Simulation summary

HSEsol gives NaAuTe2 [No. 127] a computed band gap of 0.8 eV.